(0001) β-Sn₃N₄ surface (P6₃/m, no. 176), 5.2 Å slab by DFT-LDA -> WF 5.99 eV
Fe1 Ti1, (110) thin film, film thickness ~12 Å by DFT-LDA -> WF 4.68 eV